{"compound": "Ti2GaN", "space_group": "P63/mmc", "system": "(10-11) surface", "method": "DFT-PBEsol", "surface energy per unit area [J/m^2]": 2.1}
{"compound": "Be2 C2 Sc1", "space_group": "P-3m1", "method": "DFT-r2SCAN", "total magnetic moment per atom [Bohr magnetons per atom]": 0.0}
{"compound": "Cs1 O8 Sb3", "space_group": "P-3m1", "system": "carriers: electrons", "method": "PBEsol, with HSE06's band energies", "percentage of n-type resistivity due to acoustic-phonon scattering, rounded to the nearest 5% [%]": 0.00, "DOS effective mass m*d of electrons with HSE06 band energies [m_e]": 0.49}
{"compound": "Ba1 Ca1 H1 P1", "space_group": "R3m", "method": "DFT-HSE06", "theoretical Eg [eV]": 1.9}
{"compound": "As1 Cu1 Li2", "space_group": "F-43m", "system": "carriers: holes, per-atom: 0.1", "method": "DFT-r2SCAN", "r2SCAN Tc for p-type doping of 0.1 holes per atom [K]": 0.0, "Tc (anisotropic, r2SCAN, 0.1 holes/atom) [K]": 0.0, "r2SCAN λep at a hole doping of 0.1 h⁺/atom": 0.22, "Allen–Dynes log-average phonon frequency (0.1 holes/atom, r2SCAN) [meV]": 18.2}
{"compound": "Ga1 H4 N1 O4 Si1", "space_group": "Pna21", "method": "DFT-r2SCAN", "E_f [eV/atom]": -1.6}
{"compound": "Ca1 In1 Te2", "space_group": "P-3m1", "method": "vdW-DF-cx", "theoretical Eg [eV]": 0.0}
{"compound": "HgGa2S2", "space_group": "P-6m2", "method": "DFT-HSE06", "theoretical Eg [eV]": 1.6}
{"compound": "K3Na2LiAsP17", "space_group": "P1", "method": "DFT-r2SCAN", "r2SCAN Boltzmann-transport lattice thermal conductivity κl along the best-conducting direction at 300 K [W/(m·K)]": 0.31}
{"compound": "Ag1 Au3 K3", "space_group": "Cmcm", "method": "r2SCAN+rVV10", "ρ_calc [g/cm³]": 6.82, "E_hull (compound itself excluded from the hull) [meV atom⁻¹]": 19, "E_coh [eV/atom]": 2.68, "N(EF) [per eV per atom]": 0.25}
{"compound": "As2 Hg1", "space_group": "Pna21", "system": "temperature: 900, bands: hse06, carriers: electrons, doping: 19", "method": "phonons at Γ and the response to a field (r2SCAN)", "static permittivity entered in the AMSET transport calculation": 20.6, "effective polar-optical-phonon (POP) energy [meV]": 9}
{"compound": "Bi1 Cs4 Dy3 S6 Se2", "space_group": "R-3m", "method": "DFT-HSE06", "remark": "4f levels left out", "theoretical Eg [eV]": 3.0}